- RhZnMgO4 in Imma: r²SCAN g(EF) 0.13 per eV per atom
- Ti2C in P-3m1: r²SCAN average atomic basin volume of titanium from Bader analysis 13.2 Å³, average atomic basin volume of carbon from Bader analysis 13.4 Å³
- Al2MgSe4 in I-42m: r2SCAN+rVV10 energy above hull (E_hull) 18 meV/atom, cohesive energy Ec 4.01 eV/atom, D_calc 3.76 g/cm³
- In2BiSe4 in P4/nnc: HSE06 theoretical band gap Eg 2.29 eV
- C6H4Cl2CuN2 in P2_1/c: r2SCAN+rVV10 shifted to the HSE06 gap RI (long-wavelength limit) 1.77, electronic part of the relative permittivity (εel) 3.14, refractive index at a wavelength of 589 nm 1.81, long-wavelength Δn 0.255, birefringence at 589 nm 0.272, Abbe number (νd) 25
- AlNiY3S7 in P6_3: r²SCAN modulus of rigidity 38.4 GPa, Young's modulus 96.8 GPa, Poisson's ratio (μ) 0.26, D_calc 3.92 g/cm³, hydrostatic bulk modulus 67.5 GPa, universal anisotropy 0.05
- La2HfPd9 in P4/mmm: r²SCAN unscreened Drude plasma frequency ħω_p 3.82 eV, lowest plasmon energy 9.99 eV, percentage of solar radiation absorbed by an opaque slab 51 %, VLT (10 nm film) 13 %, hyperbolic bandwidth 0.00 eV, mean imaginary dielectric constant ε₂ due to interband transitions at wavelengths of 800 to 2500 nm 7.0
- In3V2Ti4C3 in C2/c: r²SCAN number of electrons in occupied 3d states per Ti atom 2.8, centre of gravity of the occupied Ti 3d states with respect to the Fermi energy -2.50 eV, number of electrons in occupied 3d states per V atom 3.8, centre of gravity of the occupied V 3d states with respect to the Fermi energy -2.41 eV, number of electrons in occupied 5s states per In atom 1.1, centre of gravity of the occupied In 5s states with respect to the Fermi energy -5.79 eV
- SnRh4As3 in Pm: r²SCAN imaginary part of the interband dielectric function at 0.5 eV 29, imaginary part of the interband dielectric function at 0.75 eV 22, imaginary part of the interband dielectric function at 1 eV 24, imaginary part of the interband dielectric function at 1.25 eV 24, imaginary part of the interband dielectric function at 1.5 eV 21, imaginary part of the interband dielectric function at 2 eV 22
- NaSrScCl6 in P-31c: r2SCAN+rVV10 average Bader charge of Na 0.90 e, average Bader charge of Sr 1.63 e, average Bader charge of Sc 2.02 e, average Bader charge of Cl -0.76 e
- IrSF in R3m: HSE06 theoretical band gap Eg 2.34 eV
- Al3Pd4Sc in R-3m: r²SCAN modulus of rigidity 44.7 GPa, Young's modulus 122 GPa, Poisson's ratio (μ) 0.36, D_calc 7.58 g/cm³, hydrostatic bulk modulus 149 GPa, universal anisotropy 1.3